When Rb₈Au₂O₃ [C2/m, No. 12] is calculated with r²SCAN+rVV10, the formation enthalpy is -0.81 eV per atom.
We ran r²SCAN+U on NiMoO(PO4)2 [Pnma] and found that its m_h* (∥ b) is 2.0 m0 and its hole effective mass along a is 9.1 m0.
We ran r²SCAN + spin-orbit coupling on Ba2MgAs2 [Ibam] and found that its spin splitting of the valence band is 0.00 meV, its valence-band spin-splitting coefficient α is 0.00 eV Å, its conduction-band spin splitting Δ_c is 0.00 meV and its CB spin-splitting coefficient α is 0.00 eV Å.
We ran HSE on Cs₃Cu₃As₂ [R3̄m, No. 166] and found that its calculated minimum direct energy gap is 2.05 eV and its calculated E_g^SOC is 2.02 eV.
When YMg₂Pd₄Zn [R3̄m, No. 166] is calculated with r²SCAN, the ε′(633 nm) is -8.4 and the Im(ε) at 633 nm is 13.
When NbCoRu [P6₃/mmc, No. 194] is calculated with r²SCAN, the nearest-neighbour Nb–Co distance is 2.44 angstrom and the closest Ru–Ru contact distance is 2.65 angstrom.
When Y₃Os₄Si₁₂ [Cmce, No. 64] is calculated with r²SCAN, the elastic constant C44 is 105 GPa, the elastic constant C55 is 100 GPa and the elastic constant C66 is 95.2 GPa.
When Y₃Pt₂Si₃ [Cmcm, No. 63] is calculated with r²SCAN, the nearest-neighbour Pt–Si distance is 2.47 angstrom, the nearest-neighbour Y–Pt distance is 2.96 angstrom and the nearest-neighbour Y–Si distance is 2.97 angstrom.
When Ba2Ir2In [Immm] is calculated with r²SCAN, the mean imaginary dielectric constant ε₂ due to interband transitions at wavelengths of 800 to 2500 nm is 21.
When Na₃LiTcO₅ [P1̄, No. 2] is calculated with r²SCAN shifted to the HSE06 gap, the n (λ = 589 nm, E at 13° to a) is 1.13, the 589 nm refractive index along an indicatrix axis inclined at 35° to b is 2.41 and the refractive index (589 nm, 33° from c) is 2.71.
We ran r²SCAN on Ba₂AgGa₃Ge₄ [P4̄m2, No. 115] and found that its interband imaginary permittivity ε″ at 3 eV is 19 and its interband imaginary permittivity ε″ at 5 eV is 6.6.
When KAlSe₂ [C2/c, No. 15] is calculated with r²SCAN+rVV10 shifted to the HSE06 gap, the direct absorption edge (α = 1 μm⁻¹) is 4.15 eV, the calculated blueshift of the absorption onset from the bandgap is 0.38 eV, the direct absorption edge (α = 10 μm⁻¹) is 4.72 eV, the absorption coefficient at 589 nm from direct transitions is 0.00 per μm and the ideal solar conversion efficiency of a 0.5 micron thick PV cell without phonon-assisted absorption is 0.0 %.
When V₄Mo₂Ga₃C₃ [C2/c, No. 15] is calculated with r²SCAN, the N_3d(E_F) of V in states/(eV·V atom) is 1.06, the N_4d(E_F) of Mo in states/(eV·Mo atom) is 0.79, the N_4s(E_F) of Ga in states/(eV·Ga atom) is 0.008, the N_4p(E_F) of Ga in states/(eV·Ga atom) is 0.10 and the N_2p(E_F) of C in states/(eV·C atom) is 0.048.
When Sr₂Ir₂O₇ [Imma, No. 74] is calculated with r²SCAN, the nearest-neighbour Ir–O distance is 1.90 angstrom and the nearest-neighbour Sr–O distance is 2.35 angstrom.
We ran r²SCAN on NbRhPt3 [Cmcm] and found that its interband imaginary permittivity ε″ at 0.5 eV is 110, its interband imaginary permittivity ε″ at 0.75 eV is 66, its interband imaginary permittivity ε″ at 1 eV is 46, its interband imaginary permittivity ε″ at 1.25 eV is 38, its interband imaginary permittivity ε″ at 1.5 eV is 39 and its interband imaginary permittivity ε″ at 2 eV is 40.
We ran r²SCAN on NbVMn2 [Fm-3m] and found that its mean Bader charge on niobium atoms is 0.48 e, its mean Bader charge on vanadium atoms is 0.63 e and its mean Bader charge on manganese atoms is -0.56 e.
When NiPt₆Au [P4/mmm, No. 123] is calculated with r²SCAN, the nearest-neighbour Ni–Pt distance is 2.70 angstrom, the closest Pt–Pt contact distance is 2.70 angstrom and the nearest-neighbour Pt–Au distance is 2.77 angstrom.
When Li₄Tb₃BiS₈ [R3̄m, No. 166] is calculated with r²SCAN, the hole effective mass in the ab plane is 0.61 m0 and the effective hole mass along the crystallographic c axis is 1.2 m0.
We ran r²SCAN on Hf3Nb2Ge3 [P63/mcm] and found that its interband imaginary permittivity ε″ at 3 eV is 15 and its interband imaginary permittivity ε″ at 5 eV is 11.
We ran r²SCAN on Ba₄Ag₂Ga [R3̄m, No. 166] and found that its volume dependence of the magnetic moment, ∂ln m/∂ln V is 0.78 and its bulk modulus (K) is 20.0 GPa.
When Ba₇Pt₅ [C2/m, No. 12] is calculated with r²SCAN, the shear modulus is 12.6 GPa, the Young's modulus is 33.3 GPa, the Poisson ratio is 0.33, the D_calc is 7.55 g/cc, the bulk modulus (K) is 31.9 GPa and the elastic anisotropy (universal index) is 0.80.
When Li₈HfO₆ [R3̄, No. 148] is calculated with r²SCAN, the unsigned quadrupole coupling constant (QCC) of O is 0.622 MHz and the highest pure quadrupole resonance frequency of oxygen is 0.174 MHz.
When YIrSi₂ [Cmcm, No. 63] is calculated with r²SCAN, the nearest-neighbour Ir–Si distance is 2.33 angstrom and the nearest-neighbour Y–Si distance is 3.14 angstrom.
When Ca₄HgCl₈ [C2/m, No. 12] is calculated with r²SCAN+rVV10, the mean Bader basin volume V_Bader of Ca is 13.1 Å^3, the mean Bader basin volume V_Bader of Hg is 48.6 Å^3 and the mean Bader basin volume V_Bader of Cl is 34.4 Å^3.